DFT results

Task: estimate the PET-OMAD-S (machine-learned potential) result for Zr3LuN4 (#221) (remark: without LO-TO splitting).
Answer: highest zone-center phonon frequency 494 cm-1

Q: What does MACE-MPA-0 (machine-learned potential) give for SrRuO3 (I4/mcm) (-1% uniaxial strain along [001]) (remark: without LO-TO splitting)?
A: The highest zone-center phonon frequency is 611 cm-1.

Q: What does PBEsol give for ordered LaCl1.5I1.5 (#174) (remark: without LO-TO splitting)?
A: The highest zone-center phonon frequency is 226 cm-1.

Task: estimate the LDA result for 2H-CrS2 (+1.8% [11-20]/[0001] shear strain) (remark: without LO-TO splitting).
Answer: highest zone-center phonon frequency 533 cm-1